First-principles data

With HSE06, we obtain for As on Si's site next to interstitial Si in diamond cubic Si [Fd-3m] (in its lowest form at each charge) (remark: the pair may not be bound) a lowest of the three principal elastic dipole components, charge +3, Fermi level pinned to the VBM (positive = lattice dilation) of 8.9 eV, an intermediate principal component of the defect elastic dipole in charge state +3, Fermi energy at the valence-band maximum, positive for a defect that expands the host of 9.9 eV and a largest elastic dipole eigenvalue at charge +3, Fermi energy at the valence-band maximum (positive if the lattice expands) of 10.4 eV.
Calculations on adsorption of Ru(acac)3 on hydroxylated α-Al2O3(0001) carrying 15.3 bridging OH per nm² (molecular adsorption, coverage 0.73 nm⁻²) with HSE06-D3//r2SCAN+rVV10 (remark: not checked against measurements) yield an electronic adsorption energy ΔE_ads, exothermic negative of -1.17 eV.
Calculations on an O atom (bonded to 3 Ga; 3.35 Å from the defect) at an O vacancy (charge 0; the missing O was bonded to 2 In, 1 Ga and 1 Zn; nearest metals Ga at 1.7 Å, In at 2.0 Å, In at 2.2 Å, Zn at 2.2 Å and Zn at 3.1 Å) in amorphous In-Ga-Zn oxide (In:Ga:Zn = 2:1:1) with LAK on r2SCAN geometries (remark: such values missed their lab check; a learned potential made the glass; it may ionize in a larger cell) yield a NQCC C_Q for ¹⁷O of 4.12 MHz.
Calculations on the N + B dissociation channel of the isolated BN molecule (parent molecule: boron mononitride) with B2GP-PLYP-D3(BJ)//ωB97X-D3(BJ) (remark: not checked against measurements) yield a bond dissociation energy at 0 K of 4.48 eV.